Calculated properties

[DFT (r2SCAN)] orthorhombic silicon carbodiimide nitride (Si2CN4) (space group Aea2), substitutional K on the Si site (K_Si) (remark: the spin is unsure): μ_K in the PAW sphere at defect charge state q = -1 = 0.00 μB, μ_K in the PAW sphere at defect charge state q = -2 = 0.00 μB
[HSE06-D3(BJ)//r²SCAN+rVV10] single-layer WSe2, etch step O3(g) → O (on 1 Se) + O2 (near the surface, with no covalent bond to it) (O3 breaking its O-O bond), A = 1.51 nm² per surface cell (remark: not checked against measurements; a spin crossing wasn't calculated): TS energy relative to separated reactants = 0.71 eV
[DD-PBE0 on HSE06 geometries] α-quartz SiO2 (space group P3221), As on Si's site next to Hf on Si's site, charge 0, spin 1/2, about C1 symmetry, nucleus: O with 1 Si at 1.63 Å and 1 As at 1.75 Å, 1.75 Å from the atom with the most spin (remark: this charge is never the stable one): ¹⁷O A_iso = -38.3 MHz, anisotropic ¹⁷O hyperfine coupling constant b (A∥ = a + 2b) = -9.55 MHz, ¹⁷O NQCC = -7.60 MHz, spin density integrated over the atom's Voronoi cell = 0.051 electrons
[RPBE] 4-atom Mn cluster on bare C54-TiSi2(001), adsorption only, no surface reaction (remark: the same calculation in r2SCAN+rVV10 missed its lab check; rests on an intact structure that is metastable against reacting with the surface; its magnetic state differs between methods; the thin slab distorts; the surface is metastable, as it has a lower form): energy of the non-flat (heaped or upright) geometry referenced to the flat-lying geometry = 0.95 eV
[harmonic transition-state theory on r²SCAN+rVV10//rev-vdW-DF2] the reaction Ni(cyclo[C(CHCH3)CHCHCHCH])(EtCp)* → Ni(EtCp)* + cyclo[C(CHCH3)CHCHCHCH]* on Al-terminated NiAl(100) (remark: the same calculation in rev-vdW-DF2 missed its lab check on barriers): log10 kb (s⁻¹ per site, unit coverages) at 300 °C = -1.8
[hybrid DFT (HSE06)] an O vacancy near the interface of Al2O3 on In0.5Ga0.5As(110), 0.8 Å into the amorphous Al2O3 from interface 2, the lower (110) face of In0.5Ga0.5As against Al2O3, at a site bonded to 2 Al + 1 Ga (remark: one site in one model; one charge is only metastable; the glass itself may hold the carrier; includes a wider rearrangement of the stack; not converged with the cell's size; this method missed its lab check): vertical transition level relative to the valence band maximum of In0.5Ga0.5As, q = -1 → -2 = 1.56 eV, relaxation energy after the vertical transition from charge -1 to -2 = 0.47 eV, mass-weighted structural difference between the equilibrium geometries in charge states -1 and -2 = 5.2 amu^½ Å
[r²SCAN+rVV10 on rev-vdW-DF2 geometries] uncoated GaN(10-10) substrate, ordered monolayer of the phosphonic acid C11H23O3P (R-PO(OH)2 → RPO3H* + H*, R = undec-10-enyl, H* on a surface anion), 3.04 molecules per square nanometre, with 1 in the computational cell (remark: not checked against measurements; protons moved, so the layer isn't quite the equation's product): energy change per molecule on reaction of the gas with the uncoated surface (negative if energy is released) = -6.27 eV
[hybrid DFT (HSE06)] hexagonal lanthanum(III) oxide (space group P-3m1), vacancy–Hf complex (V_O–Hf_La), charge -2, spin 3/2, on the O site with 4 La at a mean 2.39 Å, about C3v symmetry, nucleus: Hf with 3 O at 2.02 Å, part of the defect, 3.41 Å from the atom with the most spin (remark: hardly checked against measurements for such a metal; the ground state is unsure; the isotropic part lacks core polarization): Hf-177 isotropic HFCC = -86.2 MHz, axial part (A∥ − A_iso)/2 of the ¹⁷⁷Hf hyperfine tensor = 1.60 MHz
[LAK on r²SCAN geometries] silicon-doped BAs (F-43m) with a dopant concentration of 5.7×10²⁰ atoms/cm³ (1.56% of the arsenic replaced), periodic charge-neutral doping, pristine r2SCAN lattice constants, SOC not included (remark: the same calculation in HSE06 missed its lab check): free-hole optical mass m_opt = 0.345 m_e, unscreened free-carrier plasma energy = 1.51 eV
[hybrid DFT (HSE06)] β-gallia, Sn–Mg complex (Sn_Ga–Mg_Ga), charge +1, spin 1/2, on the Ga site with 6 O at a mean 2.00 Å and the Ga site with 6 O at a mean 2.00 Å, about C1 symmetry, nucleus: Sn with 6 O at 1.99 to 2.11 Å, part of the defect, 4.82 Å from the atom with the most spin: spin density integrated over the atom's Voronoi cell = 0.000 electrons
[hybrid DFT (HSE06)] O interstitial defect in amorphous InGaZnO4, at a site where it rests at charge 0 as a peroxide ion, with O bonded to Ga at 2.00 Å, Zn at 2.28 Å, and O bonded to Ga at 1.93 Å, Zn at 2.14 Å, In at 2.43 Å (remark: a learned potential made the glass; not checked against measurements, and a related check on crystals missed; the RPA puts such levels lower in energy; one site in one model): (0/2−) thermodynamic transition level below the conduction band edge = 1.01 eV
[harmonic transition-state theory on optB88-vdW//rev-vdW-DF2] reaction MoH2Cp2* → MoH2(Cp)* + (Cp)* on Mo(110) (remark: the same calculation in rev-vdW-DF2 missed its lab check on barriers; an adsorbate's ring lies on the surface, and has nearly left its metal; it probably has a faster way to split): log10 kf(200 °C) in s⁻¹ = 10.4, log10 kf(300 °C) in s⁻¹ = 10.9, log10 kf(400 °C) in s⁻¹ = 11.3
[DFT (r2SCAN)] silicon monovacancy near the interface of Al2O3 with the (001) face of silicon, 4.6 Å into the silicon beneath its Al2O3-covered top (001) surface (interface 1), position bonded to 4 Si (remark: one site in one model; the defect moves or rebonds away from this site; a nearby site is lower; a lower state of another sort isn't counted; includes a wider rearrangement of the stack; not converged with the cell's size; the same calculation in HSE06 missed its lab check): effective correlation energy U for defect charge q = -1 = -0.33 eV
[PBE0-D3(BJ)/SMD//B3LYP-D4 with no outer waters] aqueous conversion of [TeF3(OH)] (seesaw, singlet) to [TeF3(OH)(H2O)2] (pentagonal pyramidal, singlet), H₂O(l) used to balance the equation (remark: not checked against measurements): standard Gibbs energy change at 25 °C = 25.5 kJ mol⁻¹
[PW6B95-D3(BJ)//ωB97X-D3(BJ)] reactant complex of the gas-phase ligand exchange Cu(acac)2 + BCl3 → Cu(acac)Cl + BCl2OC(CH3)(CHC(CH3)(O)), doublet; acac: acetylacetonate (remark: not checked against measurements): relative enthalpy ΔH at 298 K (isolated reactants taken as zero) = -63.9 kJ mol⁻¹
[DD-PBE0 on HSE06 geometries] diamond cubic elemental silicon, Se–Al complex (Se_Si–Al_Si), charge 0, spin 1/2, about C3v symmetry, nucleus: Si with 4 Si at 2.36 Å, 3.86 Å from the atom with the most spin, mean of 3 alike (remark: probably depends on the cell's size; the isotropic part lacks core polarization): ²⁹Si a_iso = -10.7 MHz, anisotropic part b of the silicon-29 hyperfine interaction (where A∥ = a + 2b) = -0.64 MHz
[r²SCAN+rVV10] β2(2×4) reconstruction of otherwise bare GaAs(001), reaction AsH2C(CH3)3(g) + CH3* → AsHC(CH3)3* + CH4(g) (exchange with a surface group; the molecule's H atom bonds to the surface group's C atom, and the rest of the molecule stays on the surface) at a surface Ga atom at the trench's edge, co-adsorbed H on an adjacent As, slab supercell with 2.55 nm² surface area per side (remark: not checked against measurements): ΔE‡ (from the adsorbed state) = 1.53 eV, transition state energy with respect to the isolated reactants = 0.46 eV, reverse reaction barrier relative to the adsorbed product state = 1.10 eV
[binary-encounter-Bethe (BEB) theory on G0W0 levels//ωB97X-D3(BJ)] gaseous AlH2(SMe), name: dihydrido(methanethiolato)aluminium (remark: this method missed its lab check): maximum total EI cross section = 11.3 Å²
[r²SCAN+rVV10] OSG (SiCOH) with a Si-CH2-Si to Si-O-Si ratio of 1:3 (Si32C16O48H32 cell), one NH3 molecule, at one cell's bottleneck, in a ring of 10 Si, 3 C and 7 O atoms, centred 2.07 Å from the nearest atom of the undisturbed glass, closest contact H to O 1.94 Å (remark: the glass is a bond-switching model): hop length = 3.7 Å, largest net host-atom displacement for the hop across the barrier = 1.5 Å, activation energy for that single hop out of the shallower well (coarser computational settings) = 0.32 eV, migration energy Em for that individual jump from its deeper side, computed with coarser settings = 0.61 eV
[LAK on r²SCAN geometries] Mn-doped 4H-SiC (P6₃mc, 3.0×10²¹ cm⁻³, 6.25% of Si sites substituted), charge-neutral periodic doping, quasicubic site bonded to 4 carbon atoms, cell fixed to the undoped r2SCAN lattice, dopant site symmetry 3m, no spin-orbit interaction (remark: not checked against measurements; another form is close in energy, and other methods may prefer it): net magnetic moment per dopant = 3 μB, on-site magnetic moment of manganese = 3.11 μB, magnetic moment on the nearest neighbors of Mn = -0.36 μB
[TASK] H_i near the a-SiO2/1L-MoS2 interface, 0.4 Å into monolayer MoS2 from interface 1, bonded to 1 O in charge state +1 and to 1 H in charge state -1 (remark: one site in one model; a metastable level in HSE06; the defect moves or rebonds away from this site; its depth differs with its charge; the same calculation in HSE06 missed its lab check): Fermi level at the 0/-1 charge-state crossover, relative to the monolayer MoS2 VBM = 0.67 eV
[rev-vdW-DF2] (2×2)-O/Ru(0001), 0.25 ML in hcp hollow sites, band of the rock of CH3 bonded to Pt (mixed with the bend of CH bonded to two C and Pt; 5 modes per cell) at the reacting site after the step Pt(MeCp)Me3 → Pt(MeCp)Me2* + Me*, A_cell = 1.0 nm² (remark: not checked against measurements; the product may have lower forms): infrared intensity I⊥ (per cell, field perpendicular to the surface plane) = 4.5 km/mol
[rev-vdW-DF2//r²SCAN+rVV10] Si0.5Ge0.5(100) p(2×2) buckled-dimer surface with 1.6 H atoms nm⁻² adsorbed on the initially clean surface, reaction H(g) → H(surface), A = 1.23 nm² per surface cell (remark: r2SCAN+rVV10 missed its lab check on metals; one random arrangement of the alloy): mean energy of reaction for building up this coverage from zero = -3.04 eV
[ωB97X-D3(BJ)] transition state for the gas-phase protolysis reaction Ta(NH2)2I3 + NH3 → Ta(NH2)3I2 + HI, singlet PES: forming H–I bond length = 1.75 Å, Mayer bond order between the bond-forming H and I atoms = 0.74